B-doped Si3Ge (P-4m2, 0.521% of Si sites substituted, 1.9×10²⁰ cm⁻³) (ordered alloy, periodic array of neutral dopants, site beside 4 Si, at the undoped r2SCAN lattice, site symmetry -42m) was studied in DFT (r2SCAN) (remark: not checked against measurements; another form is close in energy, and other methods may prefer it), where its mean NN distance dNN of B equals 2.087 Å, its off-centre displacement of boron equals 0.00 Å, its mean radius R1 of the replaced atom's first coordination shell in the dopant-free host equals 2.362 Å, its average relative change in lattice parameter for an unconstrained cell equals -0.117 %, its c-axis strain εc for an unconstrained cell equals -0.103 % and its fractional change in lattice spacing normal to c if the supercell were relaxed equals -0.124 %.
InGaZnO4:B (R3m, 11.1% substitution on the Ga site, [B] = 1.4×10²¹ cm⁻³) (layered crystal, Ga and Zn never sharing a layer, neutral dopant supercell, cell not relaxed after doping (undoped r2SCAN lattice), m site) was studied in DFT (r2SCAN) (remark: not checked against measurements; the cell's shape limits the site symmetry; another form is close in energy, and other methods may prefer it), where its mean NN distance dNN of B equals 1.876 Å, its minimum nearest-neighbour distance of B equals 1.486 Å, its maximum nearest-neighbour distance of B equals 3.242 Å, its off-centre displacement of boron equals 0.43 Å and its mean radius R1 of the replaced atom's first coordination shell in the dopant-free host equals 1.932 Å.